## TaIr<sub>2</sub> (space group Pnma, #62)
r2SCAN, from the Fermi surface results
mean free-carrier plasma frequency ω<sub>pl</sub>: 3.72 eV

## Hf7Nb2C8As2 (space group P-3m1)
r2SCAN+rVV10 results
heat of formation: -0.94 eV per atom

## Al6Ge5 (space group R-3c), interstitial H
r2SCAN, against HSE06's band edges results
position of the defect's donor level below E<sub>CBM</sub>: 0.22 eV
deepest defect energy level (above the VBM or below the CBM, whichever is closer): 0.22 eV
acceptor energy level E<sub>A</sub> measured from the top of the valence band: 0.61 eV
H⁺ interstitial formation energy at the valence band edge: 0.97 eV

## Al2TeO6 (space group P42/mnm)
HSE06 results
calculated bandgap energy: 4.41 eV

## KMnS<sub>2</sub> (space group P-1, #2)
r2SCANh results
maximum on-site magnetic moment: 3.68 Bohr magnetons
saturation magnetisation μ_0M_s: 0.00 T
energy by which FM order is favored over the best competing order: -67 meV per magnetic atom

## CsHf<sub>12</sub>RhZn<sub>3</sub>Bi<sub>4</sub> (space group Amm2, #38)
r2SCAN+rVV10 results
magnetic moment per atom: 0.00 μ_B/atom

## Mn4GaSe8 (space group F-43m)
r2SCAN+rVV10 results
average volume per atom: 21.7 Å3/atom

## HfPt<sub>5</sub>Ga<sub>2</sub> (space group I4/mmm, #139)
r2SCAN results
calculated bandgap energy: 0.00 eV

## Mg<sub>16</sub>Sn<sub>8</sub>Ge<sub>8</sub>AsN<sub>31</sub> (space group P1, #1), vacancy on the nitrogen sublattice
the study of a defect in DD-RSH-CAM (on r2SCAN's structures) results
E<sub>C</sub> − E<sub>D</sub> (DD-RSH-CAM): 0.58 eV
E<sub>A</sub> − E<sub>VBM</sub> of the defect (DD-RSH-CAM): 2.67 eV
depth of the deepest CTL from the closest band edge (DD-RSH-CAM functional): 0.58 eV

## Y<sub>3</sub>CuSiS<sub>7</sub> (space group P6<sub>3</sub>, #173)
r2SCAN results
shear modulus: 38 GPa
modulus of elasticity: 97 GPa

## palladium phosphide sulfide (PdPS) (space group Pbcn, #60), (100) facet
r2SCAN+rVV10 results
surface energy σ: 0.24 J/m^2

## LiMgZnAlS<sub>4</sub> (112) surface (space group I-4, #82)
r2SCAN results
surface energy σ: 0.79 J/m^2

## Al10C3N6 (space group R3m)
HSE06 results
calculated bandgap energy: 1.81 eV

## La<sub>2</sub>Y<sub>5</sub>Hf<sub>6</sub>N<sub>15</sub> (20-7) surface (space group C2/m, #12)
r2SCAN results
surface energy σ: 1.76 J/m^2

## Zr<sub>9</sub>Ta<sub>7</sub>N<sub>24</sub> (space group R-3, #148)
r2SCAN results
bulk elastic modulus: 250 GPa

## Ca<sub>3</sub>MgCdO<sub>5</sub> (space group Cm, #8)
HSE06 results
calculated bandgap energy: 4.04 eV